First-principles data

| Compound | Symmetry | Theory | Remark | Result |
|---|---|---|---|---|
| La2IrSn8 | P4/mmm | r²SCAN | - | states at the Fermi level per eV per atom of its element (La 5d) 0.25; states at the Fermi level per eV per atom of its element (La 4f) 0.14; states at the Fermi level per eV per atom of its element (Ir 5d) 0.19; states at the Fermi level per eV per atom of its element (Sn 5s) 0.048; states at the Fermi level per eV per atom of its element (Sn 5p) 0.22 |
| Mg6PdZn5 | P2/m, monoclinic | r²SCAN | - | colour CIELAB (L*) 93; colour CIELAB (a*) 1; colour CIELAB (b*) 2; colour CIELAB (C*) 2 |
| Cs7Cd3Br13 | I4/mcm | r2SCAN+rVV10 | - | mean Bader charge (Cs) 0.85 e; mean Bader charge (Cd) 1.02 e; mean Bader charge (Br) -0.69 e |
| AgAu4Sb | Cmmm, orthorhombic | r²SCAN | - | formation energy 0.1 eV/atom |
| C11H11ClN2O2S | P-1, triclinic | r2SCAN+rVV10 | - | electron density of states mass 9.4 m_e; effective density of conduction states at 300 K 7.3e+20 per cm³; distance to the next conduction band 0.02 eV; hole mass 4.1 m_e; hole density of states mass 7.4 m_e; effective density of valence states at 300 K 5e+20 per cm³ |
| BaPt2Y | P4/mmm, tetragonal | r²SCAN | - | states at the Fermi level 0.44 per eV per atom |
| Ge2Na4Te5 | P-1, triclinic | r2SCAN+rVV10 | - | electrons per atom (filled shells, Ge 4s) 1.4; band centre from the valence band top (filled shells, Ge 4s) -8.98 eV; electrons per atom (filled shells, Ge 4p) 2.5; electrons per atom (filled shells, Te 5s) 1.8; band centre from the valence band top (filled shells, Te 5s) -10.28 eV; electrons per atom (filled shells, Te 5p) 4.7 |
| Ag2Mg6Zn | P-3m1, trigonal | r²SCAN | metallic, and in good metals electrons carry most of the heat | bulk over shear modulus 2.26; longitudinal sound speed 4.57 km/s; transverse sound speed 2.41 km/s; mean sound speed 2.70 km/s; Debye temperature 300 K; minimum lattice thermal conductivity 0.73 W/(m K) |
| CuGe3Ni5 | P63/mcm, hexagonal | r²SCAN | - | resistivity times mean free path along worst axis 13.2 ×10⁻¹⁶ Ω m² |
| Mo4VW | Cmmm, orthorhombic | r²SCAN | - | resistivity times mean free path along worst axis 8.72 ×10⁻¹⁶ Ω m² |
| NiSTl | P21/c, monoclinic | r2SCAN+rVV10 | - | reflectance (450 nm) 43 %; reflectance (550 nm) 45 %; reflectance (633 nm) 44 %; reflectance (650 nm) 43 % |
| Ca2Si4YZn4 | Immm, orthorhombic | r²SCAN | - | nearest neighbours (Si–Si) 2.32 Å; nearest neighbours (Zn–Si) 2.37 Å; nearest neighbours (Ca–Si) 3.12 Å; nearest neighbours (Y–Zn) 3.12 Å |
| Cs2SeSiTe2 | C2/m, monoclinic | r2SCAN+rVV10 shifted to the HSE06 gap | - | calculated onset above band gap 0.34 eV; onset of direct absorption at 10 per μm 3.33 eV; direct absorption at 589 nm 0.00 per μm; efficiency of an ideal solar cell 0.5 μm thick by direct absorption 5.7 % |
| AsSc4SiTe2 | P2/m, monoclinic | r²SCAN | - | volume 23 Å³/atom |
| SYZr | P4/nmm, tetragonal | r²SCAN | - | shear modulus 49.4 GPa; Young's modulus 125 GPa; Poisson ratio 0.26; density 5.17 g/cm³; hydrostatic bulk modulus 88.3 GPa; universal anisotropy index 1.3 |
| GaLi3Rb2S4 | Ibam, orthorhombic | r²SCAN | - | volume 22 Å³/atom |